Simulation summary

* O solute atom in the [001]-tilt Σ5 (310) symmetric grain boundary of bcc Mo, substituting for Mo 0.8 Å from the boundary plane, one solute atom per 0.78 nm²: r2SCAN meta-GGA (remark: this method missed its lab check; the solute relaxes over 1 Å off that site) E_seg relative to an interstitial site in bulk Mo (negative if bound) -1.29 eV
* B segregated to the coincidence interface between Mo(110) and TiN(001), one solute atom per 0.84 nm², matched at 12:10 surface cells, rotated by 26.2°, TiN strained by -1.9% and -4.1%: r2SCAN meta-GGA (remark: not checked against measurements; an idealized interface, with no sites tried inside the TiN) segregation energy at the most stable site, relative to an interstitial site in bulk Mo (negative = favorable segregation) -4.03 eV